First-principles data

1. (0 1 0)-oriented monoclinic ZnCd4SeTe4 surface (Cm), film thickness 4.5 Å: DFT-PBEsol conduction band minimum below the vacuum level 3.41 eV
2. CdSiP2 chalcopyrite, B on the Si site (B_Si), B doping level: 25%: r2SCAN+rVV10+SOC calculated largest spacing between adjacent energy levels near the Fermi level 1.356 eV, calculated HOMO-LUMO gap 0.000 eV [expt.: undoped CdSiP2 (chalcopyrite, I-42d): band gap 2.2 eV (298 K)]
3. trigonal Cr2S3Se (P3m1), neutral Se vacancy (V_Se), simulation box of 24 atoms: r2SCAN+rVV10 (remark: doubtful: the cells may be in different spin or electronic states, so their differences needn't come from the stated change) total spin magnetic moment of the cell 8 μ_B
4. cubic MgAg2Zn intermetallic (Fm-3m): BLYP N(E) within ~0.2 eV of EF 0.259 states/eV per atom, mean Fermi speed 13.55 10⁵ m/s
5. orthorhombic Ti2Pd3 intermetallic (Cmcm): DFT-PBEsol N(E) within ~0.2 eV of EF 0.810 states/eV per atom
6. tetragonal Pt4Cu3Sn intermetallic (I4/mmm): optB88-vdW N(E) within ~0.2 eV of EF 0.337 states/eV per atom
7. monoclinic Ag2SO3 (P21/c), Ga on the S site (Ga_S), 1 of 8 replaced: DFT-r2SCAN cell parameter a 4.572 angstrom, b 7.884 angstrom, cell length c 10.56 angstrom, doped-site bond distance d_avg, averaged over the 3 nearest neighbours 1.788 angstrom, volume change per atom 0.364 %
8. (1 1 0)-oriented tetragonal hafnium titanium vanadium nitride HfTi2V2N5 surface (I4/mmm), film thickness 8.5 Å: optPBE-vdW (remark: doubtful: it includes the strain energy of another functional's geometry) surface energy 1.31 J/m^2
9. (11-20)-oriented trigonal AlSiCN surface (P3m1), film thickness 10.8 Å: DFT-PBEsol calculated minimum direct band gap 2.115 eV
10. monoclinic magnesium beryllium cadmium telluride MgBeCd2Te4 (Cm): DFT-PBEsol bulk modulus 43 GPa
11. (10-10)-oriented hexagonal hafnium nickel germanide HfNiGe surface (P63mc), film thickness 10.6 Å: DFT-PBEsol work function 4.92 eV
12. CsRbSr2Cl6 (Cmmm): PET-OMat-S+D3(BJ) (machine-learned potential) (remark: doubtful: the cell and its end members may not have kept one structure) excess enthalpy over a mechanical mixture of P4/mbm CsSrCl3 and P4/mbm RbSrCl3 1.488 meV/atom
13. (1 1 0)-oriented monoclinic tin telluride Sn5Te6 surface (C2/m), film thickness 6.2 Å: HSEsol work function 4.74 eV
14. orthorhombic Au3Cu intermetallic (Pmmn), Ag on the Au site (Ag_Au) (site 2 of 2), 1 of 24 replaced: DFT-r2SCAN cell parameter a 4.678 angstrom, b 5.606 angstrom, cell length c 4.929 angstrom, doped-site bond distance d_avg, averaged over the 12 nearest neighbours 2.842 angstrom, volume change per atom -0.039 %
15. tetragonal magnesium nickel germanide MgNi9Ge2 (P4/mmm), neutral Ge vacancy (V_Ge), 48-atom cell, chemical potentials of the pure elements: DFT-PBEsol formation enthalpy 3.44 eV
16. monoclinic Fe2Co2Al7 intermetallic (C2/m), (0 1 0) facet, film thickness 7.4 Å: MS1 magnetization M 0.44 Bohr magnetons per atom
17. (0 1 0)-oriented orthorhombic SmOF surface (Pnma), film thickness 7.4 Å: DFT-PBEsol magnetization M 1.67 Bohr magnetons per atom
18. RbCrS2O8 (P-3), N substituting for O (4-fold site), 1 in 24: DFT (LDA) (remark: doubtful) total spin magnetic moment of the cell 8 μ_B, largest atomic spin magnetic moment 2.865 μ_B
19. PdS (P42/mmc), Se substituting for S, 6.25% Se: ωB97X calculated largest spacing between adjacent energy levels near the Fermi level 5.237 eV, calculated HOMO-LUMO gap 5.237 eV [expt.: undoped PdS (P42/m): band gap 1.6 eV]
20. GaAl3P3As, (11-20) film, about 10 Å thick (on the ordered crystal's own axes): HISS+SOC conduction band minimum below the vacuum level 3.73 eV
21. (10-10)-oriented hexagonal strontium calcium germanide SrCaGe surface (P-62m), film thickness 6.9 Å: r2SCAN+D3(BJ) surface energy 0.86 J/m^2
22. orthorhombic rhodium silicide Rh2Si (Pnma), Sn on the Si site (Sn_Si), 1 of 8 replaced: DFT-PBEsol N(E) within ~0.4 eV of EF 0.666 states/eV per atom
23. rhombohedral Fe3Ir intermetallic (R-3m), neutral Fe vacancy (V_Fe), 32-atom supercell, Fe-rich conditions: r2SCAN+rVV10 formation enthalpy 2.25 eV
24. (1 0 0)-oriented tetragonal UPS surface (P4/nmm), film thickness 9.3 Å: DFT-r2SCAN work function 3.70 eV